Within PBEsol, tetragonal FeNi5Ga2 intermetallic [I4/mmm] is found to have a C13 of 177.9 GPa, a C33 of 243.4 GPa, a C44 of 123.5 GPa, a largest single-site spin moment (m_max) of 2.920 μ_B, a Poisson's ratio from the Hill-averaged bulk and shear moduli of 0.322 and a polycrystalline longitudinal elastic wave velocity vl of 5.814 km/s.
Within LDA, the (110) surface of cubic TaMnFeSn intermetallic [F-43m] (d_slab = 12.9 Å) is found to have a net magnetization of 0.3 Bohr magnetons per atom.
Rh4Bi3PS4 [R3] was studied in WC (remark: doubtful: it includes the strain energy of another functional's geometry), where its alloy formation enthalpy from the P213 parent compounds RhBiS and RhPS equals 70.34 meV per atom.
Within r2SCAN, the (100) surface of tetragonal Cr3Al4 intermetallic [I4/mmm] (d_slab = 6.0 Å) (remark: doubtful: it includes the strain energy of another functional's geometry) is found to have a surface energy σ of 2.1 J/m².
The (100) surface of tetragonal ZnTe (zinc telluride) [P4_2/mnm] (d_slab = 11.1 Å) was studied in PET-MAD-S 1.6 (machine-learned potential), where its surface energy σ equals 0.2 J/m². Measurements on ZnTe (F-43m) find a surface energy of 0.56 J/m² ((110) face, fracture energy, fracture experiments).
monoclinic Al3BAs2P2 [Cm] was studied in DSH, where its calculated band gap equals 1.8 eV.
A neutral Ni vacancy (4-fold site) in TiCoNi2Si2 [P21/m] (24-atom cell, from the pure elements) was studied in LDA (remark: doubtful: it includes the strain energy of another functional's geometry), where its E_f equals 2.0 eV.
The (010) surface of monoclinic ZrTiTe3 (zirconium titanium telluride) [P2_1/m] (d_slab = 7.6 Å) was studied in HSE06, where its calculated band gap equals 0.4 eV.